Formula	Symmetry	System	Functional	Remark	Result
BP	F-43m	Frank partial of interstitial type, Burgers vector 1/3⟨111⟩, line along ⟨110⟩, fault plane (111), core structure: 5/7 ring, with every atom fourfold, dipole array with cores 16 Å apart	r2SCAN	not checked against measurements	lowest Voronoi volume change per atom with respect to the bulk, B core -13.8 %; maximum Voronoi volumetric strain of an atom at the B core, relative to bulk 13.0 %
cubic GaSb	F-43m, cubic	30° Shockley partial dislocation, Burgers vector 1/6⟨112⟩, line along ⟨110⟩, glide plane (111), core structure: Ga core: glide set, with its core atoms paired along the line; Sb core: glide set, unreconstructed, dipole array with cores 21 Å apart	r2SCAN	not checked against measurements	lowest Voronoi volume change per atom with respect to the bulk, Ga core -5.3 %; maximum Voronoi volumetric strain of an atom at the Ga core, relative to bulk 9.7 %